First-principles data

HSE06 predicts that iridium replacing bismuth in Aurivillius-phase SrBi2Ta2O9 (Cmc21, #36) (remark: spin-orbit coupling matters here, and is left out; less sure for a partly filled d or f shell; a charge may not be stable; the host's gap is unsure) has an acceptor ionization energy (−/0) of 3.14 eV, a (−/0) thermodynamic transition level below the conduction band edge of 0.62 eV, a (2−/−) thermodynamic transition level above the valence band edge of 3.29 eV and a (2−/−) thermodynamic transition level below the conduction band edge of 0.46 eV.
HSE06 ΔSCF on r2SCAN+rVV10 geometries gives a Co atom (in C12H10Co2O6; bonded to 6 C) of reacted dicobalt hexacarbonyl tert-butylacetylene (rearranged) on pristine AlN(10-10) (coverage 0.59 per nm²) (remark: its lab check passed, but had no case like this; its calibration, in a metal, may not carry over; other products may be lower; less sure, as electrons probably drifted into a level that the hole pulls down; less sure for a transition metal in a compound) a Co 2p3/2 binding energy (referenced to the vacuum level of the adsorbate-free surface, calibrated to one measured line) of 786.16 eV.